Calculated properties

1. ordered ZnSe<sub>0.25</sub>S<sub>0.75</sub> (P-43m), point defect N<sub>Se</sub>, alloy with ordered site occupancies: DFT (r2SCAN) Bader charge of the N atom in charge state -1 -1.49 e
2. bare InSb(110), neutral N atom on Sb's site, in-plane supercell area 1.80 nm²: r²SCAN+rVV10 Bader charge of the N atom in the top atomic layer -1.43 e, net Bader charge on the N atom in the second atomic layer -1.44 e, Bader charge of N in the second subsurface layer -1.42 e, net Bader charge on the N atom, fourth atomic layer -1.42 e, Bader partial charge on nitrogen in the 6th atomic layer -1.42 e